DFT results

When rhombohedral ZnIn2SiO6 (R3, rhombohedral) is calculated with DFT (r2SCAN), the formation energy is -2.05 eV per atom.

When tetragonal YZn2Ga2 (I4/mmm, tetragonal) (at p = 1.5 GPa) is calculated with vdW-DF3-opt2, the density of states within about 0.2 eV of the Fermi level is 0.256 states/eV per atom.